Q: What does DFT-r2SCAN give for Sc2HfZn5 (I4/mmm, No. 139)?
A: The magnetisation is 0.045 T and the spin polarisation at Fermi level is 45 %.